Calculated properties

r2SCAN+rVV10 run on Ag4Hg3Sn2Se9 in P1 finished: single-crystal elastic constant C45 = 1.5 GPa, single-crystal elastic constant C46 = 5.3 GPa, single-crystal elastic constant C56 = 0.5 GPa
r2SCAN run on AgCoSe4 in P2/m finished: single-crystal elastic constant C44 = 41.7 GPa, single-crystal elastic constant C55 = 25.9 GPa, single-crystal elastic constant C66 = 36.4 GPa, single-crystal elastic constant C15 = 5.9 GPa, single-crystal elastic constant C25 = -19.1 GPa, single-crystal elastic constant C35 = -9.0 GPa
r2SCAN+U run on MgMn5O7F in R3m finished: single-crystal elastic constant C11 = 225 GPa, single-crystal elastic constant C12 = 118 GPa, single-crystal elastic constant C13 = 96.0 GPa, single-crystal elastic constant C33 = 231 GPa, single-crystal elastic constant C44 = 45.8 GPa, single-crystal elastic constant C14 = 16.7 GPa
r2SCAN run on La2IrAgAu in P4/nmm finished: single-crystal elastic constant C11 = 98.4 GPa, single-crystal elastic constant C12 = 63.9 GPa, single-crystal elastic constant C13 = 55.5 GPa, single-crystal elastic constant C33 = 111 GPa, single-crystal elastic constant C44 = 26.0 GPa, single-crystal elastic constant C66 = 30.9 GPa
r2SCAN run on Mg4Se3S in Pm-3m finished: single-crystal elastic constant C11 = 130 GPa, single-crystal elastic constant C12 = 38.5 GPa, single-crystal elastic constant C44 = 50.9 GPa
r2SCAN run on NiTeSe2 in R-3m finished: single-crystal elastic constant C11 = 80.2 GPa, single-crystal elastic constant C12 = 65.7 GPa, single-crystal elastic constant C13 = 44.0 GPa, single-crystal elastic constant C33 = 178 GPa, single-crystal elastic constant C44 = 5.1 GPa, single-crystal elastic constant C14 = 3.5 GPa
r2SCAN run on SrPtGa in P2_13 finished: single-crystal elastic constant C11 = 76.0 GPa, single-crystal elastic constant C12 = 58.4 GPa, single-crystal elastic constant C44 = 16.9 GPa
r2SCAN run on K2Zn3(SeO3)4 in C2/c finished: single-crystal elastic constant C46 = -3.0 GPa
r2SCAN+rVV10 run on AgHgBr3 in Cmc21 (remark: elastically unstable) finished: single-crystal elastic constant C44 = -3.2 GPa, single-crystal elastic constant C55 = 6.1 GPa, single-crystal elastic constant C66 = 6.8 GPa
r2SCAN run on MgRh2Bi in I4/mmm finished: single-crystal elastic constant C11 = 200 GPa, single-crystal elastic constant C12 = 99.7 GPa, single-crystal elastic constant C13 = 116 GPa, single-crystal elastic constant C33 = 189 GPa, single-crystal elastic constant C44 = 64.0 GPa, single-crystal elastic constant C66 = 88.0 GPa
r2SCAN run on VCoAl5 in P4/mmm finished: single-crystal elastic constant C11 = 236 GPa, single-crystal elastic constant C12 = 37.0 GPa, single-crystal elastic constant C13 = 68.5 GPa, single-crystal elastic constant C33 = 233 GPa, single-crystal elastic constant C44 = 91.9 GPa, single-crystal elastic constant C66 = 69.0 GPa
r2SCAN run on Ca3Ga4Ge4 in C2/m finished: single-crystal elastic constant C44 = 16.0 GPa, single-crystal elastic constant C55 = 27.9 GPa, single-crystal elastic constant C66 = 34.5 GPa, single-crystal elastic constant C15 = 8.1 GPa, single-crystal elastic constant C25 = -7.7 GPa, single-crystal elastic constant C35 = 2.8 GPa
r2SCAN run on YTa3O9 in P1 finished: single-crystal elastic constant C11 = 229 GPa, single-crystal elastic constant C12 = 133 GPa, single-crystal elastic constant C13 = 93.8 GPa, single-crystal elastic constant C22 = 284 GPa, single-crystal elastic constant C23 = 85.2 GPa, single-crystal elastic constant C33 = 376 GPa
r2SCAN run on YScSb in P4/nmm finished: single-crystal elastic constant C11 = 121 GPa, single-crystal elastic constant C12 = 57.0 GPa, single-crystal elastic constant C13 = 37.5 GPa, single-crystal elastic constant C33 = 154 GPa, single-crystal elastic constant C44 = 43.2 GPa, single-crystal elastic constant C66 = 66.9 GPa
r2SCAN+rVV10 run on C20H12Ag2O4 in C2/c finished: single-crystal elastic constant C11 = 11.2 GPa, single-crystal elastic constant C12 = 3.4 GPa, single-crystal elastic constant C13 = 9.7 GPa, single-crystal elastic constant C22 = 137 GPa, single-crystal elastic constant C23 = 13.5 GPa, single-crystal elastic constant C33 = 33.8 GPa
r2SCAN run on CaSc2S3 in P-3m1 finished: single-crystal elastic constant C11 = 154 GPa, single-crystal elastic constant C12 = 53.5 GPa, single-crystal elastic constant C13 = 56.6 GPa, single-crystal elastic constant C33 = 153 GPa, single-crystal elastic constant C44 = 71.2 GPa, single-crystal elastic constant C14 = 25.3 GPa
r2SCAN+rVV10 run on C11H18N4S3 in P2_1 finished: single-crystal elastic constant C46 = -0.1 GPa
r2SCAN run on Cu2MgSiSe3S in Cm finished: single-crystal elastic constant C11 = 116 GPa, single-crystal elastic constant C12 = 41.2 GPa, single-crystal elastic constant C13 = 58.2 GPa, single-crystal elastic constant C22 = 116 GPa, single-crystal elastic constant C23 = 55.7 GPa, single-crystal elastic constant C33 = 87.2 GPa
r2SCAN run on CaInSn in P6_3/mmc finished: single-crystal elastic constant C11 = 86.4 GPa, single-crystal elastic constant C12 = 40.0 GPa, single-crystal elastic constant C13 = 23.2 GPa, single-crystal elastic constant C33 = 49.4 GPa, single-crystal elastic constant C44 = 28.3 GPa
r2SCAN+rVV10 run on Y3SnSe2 in Immm finished: single-crystal elastic constant C44 = 29.4 GPa, single-crystal elastic constant C55 = 76.6 GPa, single-crystal elastic constant C66 = 32.7 GPa
r2SCAN+rVV10 run on C16H14CdO7 in P-1 finished: single-crystal elastic constant C11 = 58.8 GPa, single-crystal elastic constant C12 = 16.3 GPa, single-crystal elastic constant C13 = 46.9 GPa, single-crystal elastic constant C22 = 23.4 GPa, single-crystal elastic constant C23 = 17.9 GPa, single-crystal elastic constant C33 = 85.8 GPa
r2SCAN run on SrCa2Pd2 in P4/mbm finished: single-crystal elastic constant C11 = 65.0 GPa, single-crystal elastic constant C12 = 31.5 GPa, single-crystal elastic constant C13 = 30.4 GPa, single-crystal elastic constant C33 = 54.6 GPa, single-crystal elastic constant C44 = 23.0 GPa, single-crystal elastic constant C66 = 22.1 GPa
r2SCAN run on Rh2O3(II) finished: single-crystal elastic constant C44 = 161 GPa, single-crystal elastic constant C55 = 110 GPa, single-crystal elastic constant C66 = 109 GPa
r2SCAN run on LiAcNH in P4/nmm finished: single-crystal elastic constant C11 = 147 GPa, single-crystal elastic constant C12 = 60.9 GPa, single-crystal elastic constant C13 = 22.8 GPa, single-crystal elastic constant C33 = 129 GPa, single-crystal elastic constant C44 = 32.9 GPa, single-crystal elastic constant C66 = 66.6 GPa
r2SCAN+U run on BiNiO3 in P-1 finished: single-crystal elastic constant C11 = 243 GPa, single-crystal elastic constant C12 = 98.5 GPa, single-crystal elastic constant C13 = 75.9 GPa, single-crystal elastic constant C22 = 232 GPa, single-crystal elastic constant C23 = 95.2 GPa, single-crystal elastic constant C33 = 178 GPa
r2SCAN run on YRh2GaGe in I4mm finished: single-crystal elastic constant C11 = 217 GPa, single-crystal elastic constant C12 = 112 GPa, single-crystal elastic constant C13 = 92.3 GPa, single-crystal elastic constant C33 = 222 GPa, single-crystal elastic constant C44 = 63.5 GPa, single-crystal elastic constant C66 = 95.4 GPa
r2SCAN+rVV10 run on black P in Cmce finished: single-crystal elastic constant C44 = 3.0 GPa, single-crystal elastic constant C55 = 62.8 GPa, single-crystal elastic constant C66 = 16.1 GPa
r2SCAN run on Ba4CaMg in P4/mmm finished: single-crystal elastic constant C11 = 19.8 GPa, single-crystal elastic constant C12 = 4.3 GPa, single-crystal elastic constant C13 = 9.1 GPa, single-crystal elastic constant C33 = 13.7 GPa, single-crystal elastic constant C44 = 10.8 GPa, single-crystal elastic constant C66 = 6.3 GPa
r2SCAN run on Mg3Mo2Al18 in Fd-3m finished: single-crystal elastic constant C11 = 174 GPa, single-crystal elastic constant C12 = 60.3 GPa, single-crystal elastic constant C44 = 69.2 GPa
r2SCAN run on Dy2Cr2C3 in C2/m finished: single-crystal elastic constant C46 = 18.9 GPa
r2SCAN run on Pd8AuAl2 in C2/m finished: single-crystal elastic constant C11 = 248 GPa, single-crystal elastic constant C12 = 147 GPa, single-crystal elastic constant C13 = 112 GPa, single-crystal elastic constant C22 = 218 GPa, single-crystal elastic constant C23 = 149 GPa, single-crystal elastic constant C33 = 257 GPa
r2SCAN run on YB5O9 in P2_1/c finished: single-crystal elastic constant C11 = 266 GPa, single-crystal elastic constant C12 = 58.0 GPa, single-crystal elastic constant C13 = 38.5 GPa, single-crystal elastic constant C22 = 139 GPa, single-crystal elastic constant C23 = 48.8 GPa, single-crystal elastic constant C33 = 173 GPa